Calculated properties

* Fe3Ge in Fm-3m: GGA-PBEsol (remark: without LO-TO splitting) top optical phonon 268 cm-1
* K2TiTeO6 in No. 225: MACE-MPA-0 (machine-learned potential) (remark: without LO-TO splitting) top optical phonon 741 cm-1
* Na4PdPtH4 in No. 65: GGA-PBEsol (remark: without LO-TO splitting) top optical phonon 2000 cm-1
* Zr2TiGeO8 in C222: GGA-PBEsol (remark: without LO-TO splitting) top optical phonon 824 cm-1